Simulation summary

tetragonal zirconium dioxide (space group P4_2/nmc, no. 137), (100) facet, film 5.4 angstroms in thickness / r²SCAN / mean NN distance 2.068 Å / distance between the top and bottom atomic planes of the slab 3.853 Å / shortest interatomic distance d_min 2.045 Å
trigonal Pb3S2Se (space group P-3m1, no. 164), (11-20) facet, film 6.3 angstroms in thickness / GGA-PBEsol / mean NN distance 2.871 Å / distance between the top and bottom atomic planes of the slab 4.203 Å / shortest interatomic distance d_min 2.844 Å
rhombohedral InScNP (space group R3m, no. 160), (11-20) facet, film 3.8 angstroms in thickness / GGA-PBEsol / mean NN distance 2.129 Å / distance between the top and bottom atomic planes of the slab 2.564 Å / shortest interatomic distance d_min 1.985 Å
inverse Heusler Mn2CoSi (space group F-43m), (110) surface, 4.0 Å film / GGA-PBE / mean NN distance 2.410 Å / distance between the top and bottom atomic planes of the slab 2.929 Å / shortest interatomic distance d_min 2.351 Å
stishovite (silica), (001) facet, film 4.0 angstroms in thickness / GGA-PBE / mean NN distance 1.667 Å / distance between the top and bottom atomic planes of the slab 2.990 Å / shortest interatomic distance d_min 1.638 Å
matlockite PbFCl, (100) facet, film 4.1 angstroms in thickness / GGA-PBEsol / mean NN distance 2.464 Å / distance between the top and bottom atomic planes of the slab 2.506 Å / shortest interatomic distance d_min 2.290 Å
rhombohedral ordered PbS0.8Se0.2 (space group R-3m, no. 166), (11-20) facet, film 4.3 angstroms in thickness / GGA-PBE / mean NN distance 2.740 Å / distance between the top and bottom atomic planes of the slab 2.041 Å / shortest interatomic distance d_min 2.724 Å
ZrTiSi2, (100) film, about 7 Å thick (on the ordered crystal's own axes), with Co for the outermost Ti / GGA-PBEsol / mean NN distance 2.442 Å / thickness t measured between outermost atomic centres 5.727 Å / distance from a substituent to the closest unsubstituted atom of the slab 2.247 Å
hexagonal InCu2Sb (space group P-6m2, no. 187), (11-20) facet, film 10.5 angstroms in thickness / GGA-PBE / mean NN distance 2.605 Å / distance between the top and bottom atomic planes of the slab 8.453 Å / shortest interatomic distance d_min 2.492 Å
Td-tungsten ditelluride, isolated sheet, 3-layer slab / PBE+D3(BJ) / mean NN distance 2.742 Å / thickness t measured between outermost atomic centres 17.85 Å / average interlayer distance d 6.839 Å
face-centered cubic rhodium metal, (111) facet, film 8.7 angstroms in thickness / GGA-PBEsol / mean NN distance 2.647 Å / distance between the top and bottom atomic planes of the slab 6.448 Å / shortest interatomic distance d_min 2.646 Å
monoclinic Mn2Fe3 (space group C2/m, no. 12), (001) facet, film 4.4 angstroms in thickness / GGA-PBEsol / mean NN distance 2.380 Å / distance between the top and bottom atomic planes of the slab 3.559 Å / shortest interatomic distance d_min 2.374 Å
rhombohedral ordered MgTe0.25Se0.75 (space group R3m, no. 160), (11-20) facet, film 6.5 angstroms in thickness / GGA-PBE / mean NN distance 2.566 Å / distance between the top and bottom atomic planes of the slab 5.030 Å / shortest interatomic distance d_min 2.512 Å
hexagonal silicon carbide (space group P6_3/mmc, no. 194), (10-10) facet, film 5.0 angstroms in thickness / GGA-PBE / mean NN distance 1.983 Å / distance between the top and bottom atomic planes of the slab 3.912 Å / shortest interatomic distance d_min 1.970 Å
MoAsBr (space group R3m), sheet, 2 layers / PBE+D3(BJ) / mean NN distance 2.577 Å / thickness t measured between outermost atomic centres 10.11 Å / average interlayer distance d 6.575 Å
NbSnPtSe2S4, sheet / GGA-PBEsol / mean NN distance 2.469 Å / thickness t measured between outermost atomic centres 3.421 Å / cell length a 3.534 Å / lattice constant b 18.10 Å / mean interatomic distance between sulfur and its 3 nearest neighbouring atoms 2.487 Å / mean interatomic distance between selenium and its 3 nearest neighbouring atoms 2.600 Å
rhombohedral RuIrSi4 (space group R-3m, no. 166), (11-20) facet, film 7.6 angstroms in thickness / GGA-PBEsol / mean NN distance 2.397 Å / distance between the top and bottom atomic planes of the slab 6.120 Å / shortest interatomic distance d_min 2.360 Å
C40 niobium disilicide, (0001) facet, film 6.6 angstroms in thickness / GGA-PBE / mean NN distance 2.594 Å / distance between the top and bottom atomic planes of the slab 4.483 Å / shortest interatomic distance d_min 2.570 Å
SbVTe3Se, sheet / GGA-PBEsol / mean NN distance 2.640 Å / thickness t measured between outermost atomic centres 3.499 Å / cell length a 3.625 Å / lattice constant b 7.128 Å / mean interatomic distance between selenium and its 3 nearest neighbouring atoms 2.576 Å / mean interatomic distance between tellurium and its 3 nearest neighbouring atoms 2.846 Å
Li2Ga, slab cut parallel to the (010) plane, ~9 Å thick, outermost Li replaced by Pd / GGA-PBEsol / mean NN distance 2.532 Å / thickness t measured between outermost atomic centres 7.574 Å / distance from a substituent to the closest unsubstituted atom of the slab 2.468 Å
tetragonal AlScGaN3 (space group I4mm, no. 107), (110) facet, film 4.3 angstroms in thickness / GGA-PBEsol / mean NN distance 2.031 Å / distance between the top and bottom atomic planes of the slab 2.261 Å / shortest interatomic distance d_min 1.986 Å
orthorhombic TiVO4 (space group Pmn2_1, no. 31), (100) facet, film 4.4 angstroms in thickness / GGA-PBE / mean NN distance 1.766 Å / distance between the top and bottom atomic planes of the slab 5.179 Å / shortest interatomic distance d_min 1.603 Å
monoclinic ordered In0.25Ga0.25Al0.5Sb (space group Cm, no. 8), (010) facet, film 11.0 angstroms in thickness / GGA-PBEsol / mean NN distance 2.669 Å / distance between the top and bottom atomic planes of the slab 9.619 Å / shortest interatomic distance d_min 2.616 Å
ScSbSe2Te (space group R3m), sheet, 2 layers / PBE+D3(BJ) / mean NN distance 2.764 Å / thickness t measured between outermost atomic centres 16.41 Å / average interlayer distance d 9.620 Å
trigonal CuSi2P3 (space group P3m1, no. 156), (11-20) facet, film 7.5 angstroms in thickness / GGA-PBE / mean NN distance 2.235 Å / distance between the top and bottom atomic planes of the slab 6.354 Å / shortest interatomic distance d_min 2.146 Å
tetragonal Zr2Ni2In (space group P4/mbm, no. 127), (100) facet, film 10.8 angstroms in thickness / GGA-PBE / mean NN distance 2.612 Å / distance between the top and bottom atomic planes of the slab 9.209 Å / shortest interatomic distance d_min 2.492 Å
alpha-PbO2-type GeO2 (space group Pbcn), (100) surface, 6.5 Å film / r²SCAN / mean NN distance 1.823 Å / distance between the top and bottom atomic planes of the slab 6.300 Å / shortest interatomic distance d_min 1.765 Å
Al3AsSb2 (space group P3m1), (11-20) surface, 6.4 Å film / GGA-PBEsol / mean NN distance 2.559 Å / distance between the top and bottom atomic planes of the slab 4.947 Å / shortest interatomic distance d_min 2.435 Å
orthorhombic LaMnSi2 (space group Cmcm, no. 63), (001) facet, film 6.0 angstroms in thickness / GGA-PBE / mean NN distance 2.558 Å / distance between the top and bottom atomic planes of the slab 4.244 Å / shortest interatomic distance d_min 2.345 Å
cubic boron nitride (space group F-43m, no. 216), (110) facet, film 6.4 angstroms in thickness / GGA-PBE / mean NN distance 1.511 Å / distance between the top and bottom atomic planes of the slab 5.118 Å / shortest interatomic distance d_min 1.457 Å
orthorhombic CuAs2 (space group Pnnm, no. 58), (100) facet, film 7.1 angstroms in thickness / GGA-PBE / mean NN distance 2.398 Å / distance between the top and bottom atomic planes of the slab 6.604 Å / shortest interatomic distance d_min 2.328 Å
rhombohedral ZnSnPAs (space group R3m, no. 160), (11-20) facet, film 8.3 angstroms in thickness / GGA-PBE / mean NN distance 2.468 Å / distance between the top and bottom atomic planes of the slab 7.022 Å / shortest interatomic distance d_min 2.416 Å